Task: estimate the PBEsol + Landauer transport result for Al-site Cl in the Σ5 (310)/[001] symmetric tilt GB of NiAl with the CsCl structure (segregant areal density 1.29 nm^-2) (remark: the same calculation in r2SCAN missed its lab check on pure metals' clean boundaries; may not be converged).
Answer: increase in resistance-area product over the clean boundary 0.181 fΩ m², ASR (area-specific resistance) 0.737 fΩ m², mean electron reflection probability 42.6 % and Landauer conductance per unit cross-sectional area 0.5777 ×10¹⁵ S/m²